Computed values

Crystal; System; Method; Remark; Result
amorphous SiO2 with 4.1 OH/nm²; "reaction O-H* + Hf(MeCp)2Me(OMe) → O-Hf(MeCp)2(OMe)* + CH4 (Hf(MeCp)2Me(OMe) = methoxo(methyl)bis(methylcyclopentadienyl)hafnium) at a full inhibitor layer of acetic acid (bound by AcOH + OH* → C2H3O2* + H2O; 3.4 per nm²), less one molecule per cell,, supercell area of 1.45 nm²"; HSE06-D3(BJ)//r²SCAN+rVV10; "not checked against measurements; one patch of a glass that a learned potential made; the slab has a lower form"; "ETS − E(separated reactants) 0.02 eV; ETS − EIS, with the adsorbed state as initial state (IS) 1.14 eV; increase in TS energy caused by the inhibitor, relative to the uninhibited surface, each at its best site 0.82 eV; reaction energy to the adsorbed products, relative to the separated reactants -2.35 eV; net reaction energy with reactants and products at infinite separation -2.20 eV"
amorphous Al2O3 with 7.2 OH/nm²; "reaction O-H* + AlMe3 → O-AlMe2* + CH4 (AlMe3 = trimethylaluminium) at a full inhibitor layer of acetic acid (bound by AcOH + OH* → C2H3O2* + H2O; 5.4 per nm²), supercell area of 1.11 nm²"; r²SCAN+rVV10; "not checked against measurements; from a constrained structure, not a true saddle; one patch of a glass that a learned potential made; the reference layer relaxed to a lower form; the slab has a lower form"; "ETS − E(separated reactants) -0.03 eV; ETS − EIS, with the adsorbed state as initial state (IS) 1.31 eV; increase in TS energy caused by the inhibitor, relative to the uninhibited surface, each at its best site 1.50 eV"
clean Ru(0001); "reaction Hf(NMe2)4 → Hf(NMe2)3* + NMe2* (Hf(NMe2)4 = tetrakis(dimethylamido)hafnium) at a full inhibitor layer of acetic acid (bound by AcOH → C2H3O2* + ½ H2; 7.6 per nm²), supercell area of 1.57 nm²"; optB88-vdW//r²SCAN+rVV10; "not checked against measurements; from a constrained structure, not a true saddle; the inhibitors move aside, over an unknown barrier"; "ETS − E(separated reactants) 4.71 eV; ETS − EIS, with the adsorbed state as initial state (IS) 5.49 eV; increase in TS energy caused by the inhibitor, relative to the uninhibited surface, each at its best site 7.27 eV"
clean W(110); "reaction Mo(CO)6 → Mo(CO)5* + CO* at a full inhibitor layer of 2,2,6,6-tetramethyl-3,5-heptanedione (enol) (bound by Hthd → C11H19O2* + ½ H2; 1.3 per nm²), supercell area of 1.48 nm²"; rev-vdW-DF2//r²SCAN+rVV10; "not checked against measurements; from a constrained structure, not a true saddle; the top may be a constrained point on the way into the layer"; "ETS − E(separated reactants) 0.93 eV; increase in TS energy caused by the inhibitor, relative to the uninhibited surface, each at its best site 5.78 eV"
amorphous Si3N4 with 4.3 NH2 and 4.3 NH per 100 Å² of surface; "reaction [C2H3O2]* + HfCp2Me2 → Me* + [C2H3O2]Hf(C5H5)2Me (HfCp2Me2 = bis(cyclopentadienyl)dimethylhafnium) at a full inhibitor layer of acetic acid (bound by AcOH + NH2* → C2H3O2* + NH3; 4.3 per nm²), supercell area of 1.16 nm²"; rev-vdW-DF2//r²SCAN+rVV10; "not checked against measurements; from a constrained structure, not a true saddle; its edge-sharing tetrahedra may be unusually reactive; one patch of a glass that a learned potential made; other bonds change too; the slab has a lower form; the true top may be higher"; "ETS − E(separated reactants) 1.75 eV; ETS − EIS, with the adsorbed state as initial state (IS) 2.50 eV"